[r²SCAN] InGaZnO4:B (R3m) at a doping concentration of 7.7×10²⁰ cm⁻³ (6.25% of Ga replaced), layered crystal, Ga and Zn never sharing a layer, neutral dopant supercell, cell not relaxed after doping (undoped r2SCAN lattice), m site (remark: not checked against measurements): lattice strain along c if the cell were freed = 0.059 %, lattice strain perpendicular to c if the cell were freed = -0.473 %, linear lattice strain per dopant density = -3.86 Å³, calculated change in the band gap from the dopants' lattice strain alone = 0.025 eV